transition-state theory on ωB97M-V//r2SCAN+rVV10 gives the etch step (*Si)2(*SiF)GeF + HF(g) → (*Si)(*SiF)GeF2 + *SiH (HF breaking the Ge-Si back bond; Ge in place of the reacting Si atom) on Si(100)-(2×1), with one F on each dimer atom (1.18 nm² cell) (remark: r2SCAN+rVV10 missed its lab check on barriers) a log10(rate/s⁻¹) per free site, from the gas at 1 Torr and 25 °C of -21.4, a log10(rate/s⁻¹) per free site, from the gas at 1 Torr and 250 °C of -10.9, a log10(rate/s⁻¹) per free site, from the gas at 1 Torr and 600 °C of -5.3, a log10(k/s⁻¹) from the adsorbed state at 25 °C of -20.2, a log10(k/s⁻¹) from the adsorbed state at 250 °C of -6.0 and a log10(k/s⁻¹) from the adsorbed state at 600 °C of 1.5.
transition-state theory on r2SCAN+rVV10 predicts that the etch step (*O)2Si(CH3)2 + HCl(g) → (*O)SiCl(CH3)2 + *OH (HCl breaking the Si-O back bond) on a-SiO₂ with a surface Si-CH₃ concentration of 4.1 × 10¹⁴ cm⁻² (at the Si that starts bonded to O at 1.64, O at 1.65, C at 1.84 and C at 1.85 Å, whose 1.65 Å bond breaks, 1.45 nm² cell) (remark: this method missed its lab check on barriers; may include the release of crowding strain; one patch of a glass that a learned potential made; one site of one small amorphous model) has a log10(r/s⁻¹) for barrier crossing per vacant site from the gas at 1 Torr and 25 °C of -17.3, a log10(r/s⁻¹) for barrier crossing per vacant site from the gas at 1 Torr and 250 °C of -8.9, a log10(r/s⁻¹) for barrier crossing per vacant site from the gas at 1 Torr and 600 °C of -4.3, a log10(k/s⁻¹) for barrier crossing from the adsorbed state at 25 °C of -12.9, a log10(k/s⁻¹) for barrier crossing from the adsorbed state at 250 °C of -2.5 and a log10(k/s⁻¹) for barrier crossing from the adsorbed state at 600 °C of 3.0.